Crystal	System	Functional	Remark	Calculated thin-slab band gap including surface states before the reaction [eV]	Slab HOMO energy vs. vacuum before reaction [eV]	E_LUMO − E_vac of the slab before reaction [eV]	Calculated gap between the highest occupied and lowest unoccupied levels of the thin slab at the transition state (surface states included) [eV]	Calculated E_gap (thin slab, incl. surface states, after reaction, any gas product removed) [eV]	Vacuum-aligned highest occupied eigenvalue of the slab in the final state without any gas-phase product [eV]
H-covered Si(001)-2×1	reaction Ga(CH3)3(g) + H* → Ga(CH3)2* + CH4(g) (exchange with a surface group; the two bonds swap partners) at a surface Ge atom next to Si, 2.36 nm² cell	HSE06-D3(BJ)//r²SCAN+rVV10	its k-points omit Γ, so the gap may be too wide	2.42	-5.61	-3.20	2.40	2.41	-5.44